Within r2SCAN+rVV10, a Hf atom (in C5H5Hf; bonded to 5 C, and to 3 O of the surface) of the adsorbed product of the step O-H* + (O)2Hf(C5H5)(NMe2)* → (O)3Hf(C5H5)* + HNMe2 (earlier: HfCp(NMe2)3 binds at O-H and loses NMe2 as HNMe2, then the grafted group loses NMe2 as HNMe2 to another O-H) on amorphous SiO₂ surface with OH at an areal density of 4.1 nm⁻² (coverage 0.69 per nm²) (remark: one small patch, and a learned potential made the glass; the surface is metastable, as it has a lower form; the product may have lower forms) is found to have a shortest Hf–C bond length of 2.48 Å, a longest Hf–C bond length of 2.51 Å, a shortest Hf–O bond length to the surface of 1.98 Å, a d_max(Hf–O_surf) of 2.01 Å and a height z (z = 0 at the top heavy atom of the adsorbate-free surface) of 0.1 Å. interfacial Sn in a coherent heterostructure of Cu(111) and two h-BN layers (one solute atom per 0.66 nm², matched at 1:1 surface cells, rotated by 0°, BN strained by 0.7% and 0.7%) was studied in RPBE+D4 (remark: the same calculation in r2SCAN missed its lab check; an idealized interface, with no sites tried inside the BN), where its free-surface minus interface segregation energy per solute atom (Rice-Wang, negative = embrittling), with the solute on the Cu fracture surface equals -0.44 eV. Within optB88-vdW//rev-vdW-DF2, the reaction CH3CHCHC* → CH2CHCHC* + H* on Rh(211) (remark: the same calculation in rev-vdW-DF2 missed its lab check) is found to have an Ea from the adsorbed reactant of 0.37 eV. An ordered monolayer of the alkyne C6H10 (Si-H* + R-C≡CH → Si-CH=CHR*, R = butyl) on hydrogen-terminated silicon (111) surface with a single hydrogen atom on every outermost silicon atom (5.21 molecules per nm², 2 per cell) was studied in optB88-vdW on rev-vdW-DF2 geometries (remark: this kind of calculation missed its lab check; such changes were mostly too negative), where its ΔΦ (vacuum level shift, no band bending) equals -1.13 eV. the surface step Al(CH₃)₃* + TaF₅* → Al(CH₃)₃F* + TaF₄* on the aluminum-terminated (110) face of Al₃Ta was studied in r2SCAN+rVV10//rev-vdW-DF2 (remark: the same calculation in rev-vdW-DF2 missed its lab check; further bonds break past the saddle), where its activation energy Ea (reference: reactants adsorbed separately) equals 2.03 eV. Within CCSD(T)//ωB97X-D3(BJ), the gas-phase dissociative electron attachment e⁻ + SnH(vinyl) → SnH⁻ + C2H3 (remark: not checked against measurements) is found to have a reaction threshold energy from thermochemistry at 0 K of 1.56 eV. Within LC-ωPBE-D3(BJ)/SMD//B3LYP-D4 with no outer waters, the aqueous equilibrium [AsO2(OH)2]⁻ + H3PO4 ⇌ [As(HPO4)(OH)4]⁻ (ligand, in any protonation state: phosphate) (remark: not checked against measurements, and ωB97M-V/SMD's mean absolute error on binding constants is 8.1 log units) is found to have a base-10 logarithm of the equilibrium constant at 25 °C of 1.8. gaseous GaCl(NH2)2 (name: diamidochlorogallium) was studied in CCSD(T)//ωB97X-D3(BJ) (remark: not checked against measurements), where its IE_ad equals 9.38 eV, its EA (adiabatic) equals 0.39 eV and its negative-ion vertical detachment energy equals 1.80 eV. the reaction 2 Ni(tmeda)Cl2(g) + 8/7 SiH3CH3(g) → Ni2Si(s) + 2 tmeda(g) + 1/7 SiCl4(g) + 8/7 CH3(g) + 24/7 HCl(g) (tmeda: tetramethylethylenediamine) was studied in RPBE//rev-vdW-DF2 (remark: this method missed its lab check, putting depositions too far uphill), where its ΔEel for the reaction equals 1.03 eV, its free energy change of the reaction at 200 °C, 1 bar of each gas equals -2.00 eV, its free energy change of the reaction at 300 °C, 1 bar of each gas equals -2.55 eV and its free energy change of the reaction at 400 °C, 1 bar of each gas equals -3.11 eV. Within r2SCAN+rVV10, the reaction [C2H3O2]* + Mo(NtBu)2(NMe2)2 → NMe2* + [C2H3O2]Mo(NtBu)2(NMe2) (Mo(NtBu)2(NMe2)2 = bis(tert-butylimido)bis(dimethylamido)molybdenum) at a full inhibitor layer of acetic acid (bound by AcOH + NH2* → C2H3O2* + NH3; 4.3 per nm²), less one molecule per cell, on amorphous Si3N4 with 4.3 NH2 and 4.3 NH per nm² (1.16 nm² cell) (remark: not checked against measurements; its edge-sharing tetrahedra may be unusually reactive; one patch of a glass that a learned potential made; the slab has a lower form) is found to have a ΔE, separated reactants → adsorbed products of -1.06 eV and a reaction energy including product desorption, relative to the separated reactants of -0.32 eV. orthorhombic Pca2_1 ZrO₂ with Y and Sc on 3.12% and 3.12% of the cation sites and compensating V_O on 1.56% of the O sites (stress-free, one quasi-random Zr30YScO63 cell, uniform polarization reversal with the polar and spacer layers swapping roles) was studied in DFT-PBEsol (remark: not checked against measurements), where its barrier height for polarization switching equals 35.4 meV per formula unit, its energy offset of the reversed-polarization state from the starting state, without dopant migration equals 17.8 meV per formula unit and its spontaneous polarisation along c, taken as half the switched charge equals 49.1 μC cm⁻². Within DFT-r2SCAN, the antiphase boundary with (110) as its boundary plane in cubic gallium nitride (F4̄3m, #216) (after sliding sideways from the ideal structure) (remark: not checked against measurements) is found to have a fault energy per unit area of 3731 mJ/m².